Simulation summary

1. Zr at the bcc Mo Σ17 (530)[001] symmetric tilt grain boundary, one solute atom per 0.87 nm²: RPBE (remark: only its sign in r2SCAN was checked against measurements) Rice-Wang ΔW_sep per solute, no solute migration to a better surface site after cleavage (< 0 embrittling) -0.14 eV
2. P located at the Σ7 (0001) twist grain boundary of hcp Ru, one solute atom per 1.33 nm²: DFT (r2SCAN) (remark: only its sign was checked against measurements) Rice-Wang ΔW_sep per solute, no solute migration to a better surface site after cleavage (< 0 embrittling) -0.74 eV, ΔW_sep (solute at its as-cleaved surface site) -0.09 J/m²